ZrAuGa [P6$_3$mc, #186]; r2SCAN meta-GGA; volume 18.6 Å³ per atom